First-principles data

Calculations on AsInTeZn in R3m with r2SCAN+rVV10 yield a shear modulus of 26 GPa and a Young's modulus of 67 GPa.

With r2SCAN+rVV10, we obtain for Br₅Ca₄Sb in Cmmm a shear modulus of 14 GPa and a Young's modulus of 37 GPa.

Calculations on CoFe₆ in R-3m with DFT-r2SCAN yield a shear modulus of 67 GPa and a Young's modulus of 180 GPa.

With DFT-r2SCAN, we obtain for Bi₂MgS₄SeSn in P3m1 a shear modulus of 16 GPa and a Young's modulus of 42 GPa.

Calculations on N₄Pa₃Sn in P4/mmm with DFT-r2SCAN yield a shear modulus of 62 GPa and a Young's modulus of 160 GPa.

Calculations on AgCuHgSiTe₄ in I-4 with r2SCAN+rVV10 yield a shear modulus of 18 GPa and a Young's modulus of 49 GPa.

Calculations on Mg₄N₁₂P₆Te in P6₃mc with DFT-r2SCAN yield a shear modulus of 75 GPa and a Young's modulus of 193 GPa.

With DFT-r2SCAN, we obtain for GeIn₃O₆ in Cmc2₁ a shear modulus of 46 GPa and a Young's modulus of 124 GPa.

With DFT-r2SCAN, we obtain for Al₆NbZr in Fm-3m a shear modulus of 77 GPa and a Young's modulus of 191 GPa.

Calculations on ordered Ga₀.₅Al₀.₅Si₃As in R3m with r2SCAN+rVV10 yield a shear modulus of 57 GPa and a Young's modulus of 141 GPa.

Calculations on alpha-PbSnF4 in P4/nmm with r2SCAN+rVV10 yield a shear modulus of 13 GPa and a Young's modulus of 36 GPa.

Calculations on PbTe in P63/mmc with DFT-r2SCAN yield a shear modulus of 24 GPa and a Young's modulus of 60 GPa. Experimentally, PbTe (Fm-3m) has a Young's modulus of 58 GPa. Experimentally, PbTe (cubic, Fm-3m) has a shear modulus of 22 GPa (polycrystal, 293 K).

With DFT-r2SCAN, we obtain for CaMgCd2O4 in Pmn21 a shear modulus of 21 GPa and a Young's modulus of 60 GPa.

With r2SCAN+rVV10, we obtain for Ni2GeTe3 in P21 a shear modulus of 51 GPa and a Young's modulus of 128 GPa.

Calculations on VO₂F (vanadium dioxyfluoride) in C2/m with r2SCAN+U+rVV10 yield a shear modulus of 27 GPa and a Young's modulus of 65 GPa.

Calculations on cubic Laves phase Co₂Y in Fd-3m (NM calculation) with DFT-r2SCAN yield a shear modulus of 47.8 GPa and a Young's modulus of 129 GPa.

Calculations on AlBRu in Cmcm with DFT-r2SCAN yield a shear modulus of 81 GPa and a Young's modulus of 217 GPa.

Calculations on BaHgS₂ in C2/m with DFT-PBEsol yield a shear modulus of 13 GPa and a Young's modulus of 31 GPa.

With r2SCAN+rVV10, we obtain for ordered Mg₀.₅Zn₀.₅Se in R3m a shear modulus of 22 GPa and a Young's modulus of 58 GPa.

With DFT-r2SCAN, we obtain for Au3ScO6 in P-1 a shear modulus of 39 GPa and a Young's modulus of 106 GPa.

With DFT-r2SCAN, we obtain for Ba₆IrSb in R3 a shear modulus of 3 GPa and a Young's modulus of 9 GPa.

Calculations on K₃V₅O₁₄ (potassium pentavanadate) in P31m with r2SCAN+rVV10 yield a shear modulus of 24 GPa and a Young's modulus of 63 GPa.

Calculations on ZnGa4As4S in R3m with DFT-r2SCAN yield a shear modulus of 45 GPa and a Young's modulus of 112 GPa.

With r2SCAN+U, we obtain for AlCu₂FeO₄ in P2/c a shear modulus of 65 GPa and a Young's modulus of 173 GPa.